Computed values

At the PET-OMAD-S (machine-learned potential) level, Pb4S3Se in R3m shows an energy of formation of -0.4 eV per atom.